Calculated properties

HSE06 hybrid DFT gives C on N's site next to Y on Al's site in wurtzite AlN in P63mc (charge 0, spin 1/2, about C3v symmetry, nucleus: Al with 3 N at 1.88 to 1.89 Å and 1 C at 1.94 Å, 1.94 Å from the atom with the most spin, mean of 3 alike) (remark: the isotropic part lacks core polarization) an aluminum-27 A-tensor principal value closest to zero of -26.3 MHz, an aluminum-27 A-tensor principal value ranked second by magnitude of -29.8 MHz and a largest-magnitude principal value of the ²⁷Al hyperfine tensor of -30.8 MHz.
HSE06 hybrid DFT gives Mg on Al's site next to N on O's site in alpha-Al2O3 in R-3c (charge -1, spin 1/2, about C1 symmetry, nucleus: Al with 5 O at 1.88 to 1.97 Å and 1 N at 1.96 Å, 1.96 Å from the atom with the most spin) (remark: the isotropic part lacks core polarization) an aluminum-27 A-tensor principal value closest to zero of -11.3 MHz, an aluminum-27 A-tensor principal value ranked second by magnitude of -16.0 MHz and a largest-magnitude principal value of the ²⁷Al hyperfine tensor of -16.1 MHz.